{"compound": "Ca2Au6Ge3", "space_group": "P-62m", "method": "PBEsol + spin-orbit coupling", "phonon energy ħω below which 50% of the resistivity ρ(77 K) arises [meV]": 5.5}
{"compound": "Ba₄O₃", "space_group": "P4̄3m, No. 215", "method": "r2SCAN+rVV10 and r2SCAN", "elastic stiffness constant C11 [GPa]": 42.9, "elastic stiffness constant C12 [GPa]": 31.5, "elastic stiffness constant C44 [GPa]": 12.9}